First-principles data

crystal, symmetry, case, method, remark, theoretical strength in shear τ_th (first local maximum of the Cauchy stress) [GPa]
trinickel aluminide (Ni3Al), No. 221, "AuCu₃-type structure, shear strain on (111) in [11-2], with all other stresses allowed to relax", DFT-r2SCAN, the same calculation in PBEsol missed its lab check; in PBEsol an instability sets in before the peak, 5.62